Calculations on Ca1 O10 P2 Zn2 (space group #15) with r²SCAN yield a Ca rms displacement from equilibrium along a, ⟨u_a²⟩^(1/2), at 298 K of 0.112 Å, a r.m.s. amplitude of vibration of calcium parallel to the b axis at 298 K of 0.107 Å, a u_rms of Ca along c at 298 K of 0.095 Å, a Zn rms displacement from equilibrium along a, ⟨u_a²⟩^(1/2), at 298 K of 0.113 Å, a r.m.s. amplitude of vibration of zinc parallel to the b axis at 298 K of 0.110 Å and a u_rms of Zn along c at 298 K of 0.093 Å.

Calculations on electrons in RbZn4P3 (space group P4/mmm) with r2SCAN + SOC (remark: The undoped crystal's own electrons and holes change the coefficient by 10 μV/K or more up to 10¹⁸ per cm³ at 600 K and up to 10¹⁹ at 900 K, and the second set's often at heavier doping and lower temperature too. Those values hang on the gap, and on giving electrons and holes the same relaxation time. r2SCAN usually makes a gap too narrow. HSE06 gives these bands a gap of 0.96 eV) yield a S at carrier concentration 1e+18 cm⁻³ and T = 600 K of -320 μV/K, a S at carrier concentration 1e+19 cm⁻³ and T = 600 K of -276 μV/K and a S at carrier concentration 1e+20 cm⁻³ and T = 600 K of -92 μV/K.

With HSE06 + SOC, we obtain for electrons in Ba3Lu2O6 (space group I4/mmm) a S at carrier concentration 1e+18 cm⁻³ and T = 300 K of -544 μV/K, a S at carrier concentration 1e+19 cm⁻³ and T = 300 K of -346 μV/K, a S at carrier concentration 1e+20 cm⁻³ and T = 300 K of -149 μV/K and a S at carrier concentration 1e+21 cm⁻³ and T = 300 K of -21 μV/K.

Calculations on electrons in Ca2AsI (space group R-3m) with r2SCAN + SOC yield a S at carrier concentration 1e+18 cm⁻³ and T = 300 K of -507 μV/K, a S at carrier concentration 1e+19 cm⁻³ and T = 300 K of -311 μV/K, a S at carrier concentration 1e+20 cm⁻³ and T = 300 K of -133 μV/K and a S at carrier concentration 1e+21 cm⁻³ and T = 300 K of -35 μV/K.

With HSE06 + SOC, we obtain for electron carriers in ordered InAs₀.₅P₀.₅ (space group #122) a S at carrier concentration 1e+18 cm⁻³ and T = 900 K of -291 μV/K and a S at carrier concentration 1e+19 cm⁻³ and T = 900 K of -128 μV/K.

Calculations on electron carriers in ordered Mg₀.₅Hg₀.₅O (space group #166) with r2SCAN + SOC yield a S at carrier concentration 1e+18 cm⁻³ and T = 900 K of -704 μV/K, a S at carrier concentration 1e+19 cm⁻³ and T = 900 K of -506 μV/K, a S at carrier concentration 1e+20 cm⁻³ and T = 900 K of -309 μV/K and a S at carrier concentration 1e+21 cm⁻³ and T = 900 K of -129 μV/K.

Calculations on tantalum arsenide (TaAs) (space group #109) with r²SCAN yield a per cent change in a-axis length for a unit-cell volume change of 1 per cent of 0.28 and a percentage change in lattice constant c for a volume change of 1% of 0.44.

With r2SCAN+U, we obtain for T′-type La326 a slope of ω(P) for the highest-energy phonon of 3.3 cm-1/GPa, a −d ln ω_max/d ln V of 0.93, a minimum of −∂ln ωi/∂ln V over modes with ωi ≥ 50 cm-1 of 0.93 and an elastic bulk modulus of 138 GPa.